Iridium at the rhodium position (Ir_Rh) in La7Rh3 (P6_3mc, hexagonal) (1 out of 12) was studied in r2SCAN+rVV10 (remark: doubtful: it includes the strain energy of another functional's geometry), where its substitution energy equals -0.20 eV.